1. CaGeSi (space group P2/m): r2SCAN Ca 3d PDOS at E_F (states/eV/Ca atom) 0.26, Ge 4s PDOS at E_F (states/eV/Ge atom) 0.024, Ge 4p PDOS at E_F (states/eV/Ge atom) 0.081, Si 3p PDOS at E_F (states/eV/Si atom) 0.065
2. Mn4P6N12S (space group I-43m): r2SCAN pressure derivative of the band gap -21.5 meV/GPa, theoretical volume deformation potential of the band gap a_V 3.30 eV, theoretical volume deformation potential of the minimum direct band gap 3.30 eV, d(log moment)/d(log volume) 0.15, bulk modulus −V(∂P/∂V) 154 GPa
3. EuReH9 (space group Cmcm): r2SCAN opposite-spin valence band edge below the VBM 3.27 eV, energy of the other spin channel's band edge above the conduction band minimum 0.35 eV
4. Ca2Rh5GeSi2 (space group P4/mbm): r2SCAN L* 77, a* 0.00, b* value 6, chroma C* 6
5. Cs2NaAs7 (space group P21/c): r²SCAN+rVV10 shifted to the HSE06 gap principal refractive index at 589 nm (17° from a) 3.00, refractive index at 589 nm at 18° to the c axis 3.05, refractive index n along [010] at λ = 589 nm 3.06
6. Y3Co2Ge7 (space group Cmmm): r2SCAN EFG V_zz (Co) -1.32 ×10²¹ V/m², asymmetry parameter of the electric field gradient at Co 0.02, Co NQCC (absolute value) 13.5 MHz, frequency of the uppermost Co NQR line 2.88 MHz
7. Cu3Ag2Al2 (space group C2/m): r2SCAN mean atoms-in-molecules (AIM) basin volume for Cu 13.9 Å^3, mean atoms-in-molecules (AIM) basin volume for Ag 18.6 Å^3, mean atoms-in-molecules (AIM) basin volume for Al 9.3 Å^3
8. Rb2ReBr4F2 (space group C2/m): r²SCAN+rVV10 Re NQCC (absolute value) 1129 MHz, frequency of the uppermost Re NQR line 339 MHz, EFG V_zz (Br) 30.5 ×10²¹ V/m², asymmetry parameter of the electric field gradient at Br 0.03, Br NQCC (absolute value) 228 MHz, frequency of the uppermost Br NQR line 114 MHz
9. WFeAl (space group I4mm): r2SCAN magnitude of the Fe spin magnetic moment with spin-orbit coupling 1.70 Bohr magnetons
10. TiCrPt6 (space group P4/mmm): r2SCAN R at λ = 450 nm 64 %, R at λ = 550 nm 60 %, R at λ = 633 nm 62 %, R at λ = 650 nm 63 %
11. Sc2MnNi9 (space group P4/mmm): r2SCAN elastic constant C11 243 GPa, elastic constant C12 126 GPa, elastic constant C13 131 GPa, elastic constant C33 241 GPa, elastic constant C44 113 GPa, elastic constant C66 111 GPa
12. Rb3CuS2 (space group R-3c): r²SCAN+rVV10 K/G 3.02, longitudinal elastic wave velocity (v_l) 3.11 km/s, transverse speed of sound 1.49 km/s, Debye velocity 1.68 km/s, Θ_D 155 K, minimum lattice contribution to the thermal conductivity 0.33 W m-1 K-1
13. Ta4CoC2 (space group Cmcm): r2SCAN Ta 5d PDOS at E_F (states/eV/Ta atom) 0.59, Co 3d PDOS at E_F (states/eV/Co atom) 0.86, C 2p PDOS at E_F (states/eV/C atom) 0.098
14. Mo4Co3 (space group P6/mmm): r2SCAN volume per atom 13 Å^3/atom
15. PdV2Se2S4 (space group C2/m): r²SCAN+rVV10 DOS at E_F 0.20 per eV per atom
16. FrTi2Cl7 (space group P21/m): r²SCAN+U+rVV10 Ti–Cl nearest-neighbor distance 2.27 Å, Fr–Cl nearest-neighbor distance 3.59 Å
17. YbAuZn (space group Pnma): r2SCAN volume per atom 20 Å^3/atom
18. Sr2IrGe2 (space group C2/m): r2SCAN worst-axis resistivity scaling figure of merit ρ_0 × λ 61.6 ×10⁻¹⁶ Ω m²
19. Cs3PuCl7 (space group Cm): r²SCAN+rVV10 net magnetization 0.4 μ_B/atom
20. Ti2Pt3Cu2 (space group C2/m): r2SCAN free-carrier plasma energy without interband screening 3.78 eV, lowest principal unscreened plasma frequency 3.37 eV, first (lowest) plasmon energy 12.30 eV, solar absorptance at zero transmittance 44 %, T_vis of a 10 nm film 19 %, width of the photon-energy range with hyperbolic dispersion 0.00 eV
21. IrIn4S2 (space group C2/m): r²SCAN+rVV10 wavelength of the dip in R(λ) 550 nm, reflectance at the local minimum of the reflection spectrum 33 %
22. RbCrSn2Cl8 (space group P-1): r²SCAN+U+rVV10 Néel temperature T_N 1.8 K, mean-field transition temperature T_MF 3.1 K, Curie–Weiss θ -2.5 K, magnon bandwidth W 0.59 meV, maximum magnon propagation speed 0.45 km/s, minimum magnon velocity v_min 0.16 km/s
23. CrFeAs2 (space group Pnnm): r2SCAN Cr local moment 2.82 Bohr magnetons, Fe local moment 2.82 Bohr magnetons, As local moment -0.12 Bohr magnetons
24. VFeSi (space group Pnma): r2SCAN DOS at E_F 0.52 per eV per atom